Calculated properties

Within LDA, monoclinic strontium zinc tungstate (biaxial ε∥ = -2%, (001) plane) is found to have a longest O–neighbour distance in the first coordination sphere of 2.125 angstrom and an out-of-plane strain normal to (001) of 2.519 %.

Within r2SCAN, Sr2OCl2 (Cmmm) is found to have a longest O–neighbour distance in the first coordination sphere of 2.412 angstrom.

sinoite (disilicon dinitride oxide) (P = 5 GPa) was studied in PBEsol, where its longest O–neighbour distance in the first coordination sphere equals 1.628 angstrom and its volumetric change equals -4.347 %.

Within PBEsol, W2TeO9 (Cmmm) (-1.2% uniaxial deformation along [001]) is found to have a longest O–neighbour distance in the first coordination sphere of 1.914 angstrom and a strain averaged over the two transverse directions of 0.065 %.

Within r2SCAN, WSnO5 (Pmm2) (P = 4 GPa) is found to have a longest O–neighbour distance in the first coordination sphere of 2.120 angstrom and a volumetric change of -2.170 %.

Within PBEsol, SnZnCdO4 (Imma) is found to have a longest O–neighbour distance in the first coordination sphere of 2.323 angstrom.

GeSiO4 (C2) (biaxial ε∥ = +0.75%, (001) plane) was studied in PBE, where its longest O–neighbour distance in the first coordination sphere equals 1.757 angstrom and its out-of-plane strain normal to (001) equals -0.135 %.

Within r2SCAN, tantalum pentoxide (Pmm2) is found to have a longest O–neighbour distance in the first coordination sphere of 2.144 angstrom.

Within PBE, AlGaIn2O6 (Cm) (biaxial ε∥ = +3%, (001) plane) is found to have a longest O–neighbour distance in the first coordination sphere of 2.264 angstrom and an out-of-plane strain normal to (001) of -1.986 %.

ZnMgO2 (Pmn21) (biaxial ε∥ = -1%, (001) plane) was studied in PBEsol, where its longest O–neighbour distance in the first coordination sphere equals 2.020 angstrom and its out-of-plane strain normal to (001) equals 1.428 %.

Within PBEsol, Ti2LiNaO4 (C2/m) (biaxial ε∥ = +2%, (001) plane) is found to have a longest O–neighbour distance in the first coordination sphere of 2.312 angstrom and an out-of-plane strain normal to (001) of -0.896 %.

Ruddlesden–Popper Nb2SrLi2O7 (Cmcm) was studied in PBE, where its longest O–neighbour distance in the first coordination sphere equals 2.202 angstrom.

ScTaO4 (Cmc21) was studied in PBEsol, where its longest O–neighbour distance in the first coordination sphere equals 2.194 angstrom.

Within PBE, Sn3HfO8 (Pm) (-1.6% uniaxial deformation along [100]) is found to have a longest O–neighbour distance in the first coordination sphere of 2.159 angstrom and a strain averaged over the two transverse directions of 0.040 %.

Within r2SCAN, TaVO5 (P2/m) (at 2.5 GPa) is found to have a longest O–neighbour distance in the first coordination sphere of 2.092 angstrom and a volumetric change of -2.552 %.

Ti3WO8 (C222) (biaxial ε∥ = +1.5%, (010) plane) was studied in PBEsol, where its longest O–neighbour distance in the first coordination sphere equals 2.044 angstrom and its out-of-plane strain normal to (010) equals -2.505 %.

Within PBEsol, TiVO4 (Cmmm) (+0.8% biaxial strain in the (100) plane) is found to have a longest O–neighbour distance in the first coordination sphere of 2.014 angstrom and an out-of-plane strain normal to (100) of -0.297 %.

Within PBE, SnGeSi2O8 (Pm) (biaxial ε∥ = +2%, (010) plane) is found to have a longest O–neighbour distance in the first coordination sphere of 2.169 angstrom and an out-of-plane strain normal to (010) of -1.153 %.

Zr3HfO8 (Pmm2) was studied in PBE, where its longest O–neighbour distance in the first coordination sphere equals 2.078 angstrom.

Within PBEsol, Al8O8TeSe3 (C2/m) (P = 2.5 GPa) is found to have a longest O–neighbour distance in the first coordination sphere of 1.925 angstrom and a volumetric change of -1.958 %.

LiO8 (C2/m) (-1% biaxial strain in the (001) plane) was studied in PBE+D3(BJ), where its longest O–neighbour distance in the first coordination sphere equals 1.257 angstrom and its out-of-plane strain normal to (001) equals 0.428 %.

CoNi3O4 (P2/m) (+0.75% uniaxial strain along [100]) was studied in PBEsol, where its longest O–neighbour distance in the first coordination sphere equals 2.092 angstrom and its strain averaged over the two transverse directions equals -0.290 %.

CdZnW2O8 (P2) (-2% biaxial strain in the (001) plane) was studied in PBEsol, where its longest O–neighbour distance in the first coordination sphere equals 2.409 angstrom and its out-of-plane strain normal to (001) equals 1.796 %.

Within PBE, post-perovskite calcium iridate (P = 16 GPa) is found to have a longest O–neighbour distance in the first coordination sphere of 2.031 angstrom and a volumetric change of -8.102 %.

Within r2SCAN, HfTiZr2O8 (P-1) (-1.5% biaxial strain in the (001) plane) is found to have a longest O–neighbour distance in the first coordination sphere of 2.126 angstrom and an out-of-plane strain normal to (001) of 1.213 %.

alpha-Bi2SeO5 (biaxial ε∥ = -1.5%, (100) plane) was studied in r2SCAN+D3(BJ), where its longest O–neighbour distance in the first coordination sphere equals 2.430 angstrom and its out-of-plane strain normal to (100) equals 1.338 %.

SiGe3O8 (C2) (+1% uniaxial deformation along [100]) was studied in PBEsol, where its longest O–neighbour distance in the first coordination sphere equals 1.758 angstrom and its strain averaged over the two transverse directions equals -0.166 %.

Within PBEsol, NbTaO4 (Cmmm) (P = 9 GPa) is found to have a longest O–neighbour distance in the first coordination sphere of 2.049 angstrom and a volumetric change of -3.163 %.

HfAlLuO5 (Amm2) (P = 4 GPa) was studied in r2SCAN, where its longest O–neighbour distance in the first coordination sphere equals 2.317 angstrom and its volumetric change equals -2.274 %.

Within PBEsol, AuNaH2O2 (Pm) (P = 8 GPa) is found to have a longest O–neighbour distance in the first coordination sphere of 0.995 angstrom and a volumetric change of -13.20 %.

GeSi3O8 (C2) (+0.8% uniaxial deformation along [010]) was studied in r2SCAN, where its longest O–neighbour distance in the first coordination sphere equals 1.739 angstrom and its strain averaged over the two transverse directions equals -0.023 %.

MoNb3O8 (C222) (+0.75% uniaxial deformation along [001]) was studied in PBEsol, where its longest O–neighbour distance in the first coordination sphere equals 2.171 angstrom and its strain averaged over the two transverse directions equals -0.269 %.